Calculated properties

| Formula | Space group | System | Method | Remark | Principal ¹⁷⁷Hf hyperfine value (smallest in size) [MHz] | Principal ¹⁷⁷Hf hyperfine value (middle in size) [MHz] | Principal ¹⁷⁷Hf hyperfine value (largest in size) [MHz] |
|---|---|---|---|---|---|---|---|
| monoclinic hafnia | P2$_1$/c | W-O pair (W$_{Hf}$–O$_{i}$), charge -1, spin 1/2, about C1 symmetry, nucleus: Hf with 8 O at 2.06 to 2.44 Å, 3.4 Å from the atom with the most spin | hybrid DFT (HSE06) | hardly checked against measurements for such a metal; the isotropic part lacks core polarization | 24.7 | 25.7 | 27.1 |